First-principles data

crystal; space group; functional; result; experiment
MgSiO2(OH)2; P21/c; r²SCAN+rVV10; computed bandgap 6.19 eV; -
MoBeB2; C2/m; PBE; total magnetic moment per atom 0.00 μB/atom; -
LiMnFeF6; P321; r²SCAN+U; "largest atom-resolved magnetic moment 4.21 μ_B; net magnetization 0.00 T; energy of the lowest non-ferromagnetic order relative to the ferromagnetic state -54 meV per magnetic atom"; -
rock salt zinc telluride; -; PBE; "theoretical density 6.67 g cm⁻³; E_compound − E_competing phases 298 meV/atom; cohesive energy of the solid 1.93 eV per atom; DOS(EF) 0.59 per eV per atom"; ZnTe (F-43m): density = 5.64 g/cm³ (300 K), cohesive energy = 2.25 eV per atom (298 K)
CoWO4·H2O; C2/c, monoclinic; r²SCAN+U; volume 12.0 Å³/atom; -
Bi2 I1 La1 O4; P4mm, tetragonal; r²SCAN+rVV10; "theoretical density 7.88 g cm⁻³; E_compound − E_competing phases 134 meV/atom; cohesive energy of the solid 4.75 eV per atom"; -
chalcopyrite zinc silicon arsenide; I-42d, tetragonal; r2SCAN; "theoretical density 4.71 g cm⁻³; E_compound − E_competing phases -106 meV/atom; cohesive energy of the solid 3.25 eV per atom"; density = 4.7 g/cm³ (chalcopyrite)
FeIrO3; R3c; r²SCAN with spin-orbit coupling; "spin canting angle 0.04 deg; weak moment m_WFM per magnetic atom 0.026 μ_B"; -